formula & theory & electron barrier height [eV] & depth of E$_F$ in the slab's own bands [eV] & common logarithm of the n-contact specific contact resistance [Ω cm²] & decimal logarithm of the specific contact resistivity ρ$_c$ on the p-doped semiconductor [Ω cm²] \\
\hline
NiSi$_2$ in the type-B orientation on silicon with a substrate doping of 3 × 10²⁰ cm⁻³ & r²SCAN & 0.683 & 0.00 & -8.49 & -9.09 \\